AM05 gives PdPtGe2 (Pmc21) (remark: doubtful: it includes the strain energy of another functional's geometry) an energy of formation of -0.5 eV/atom.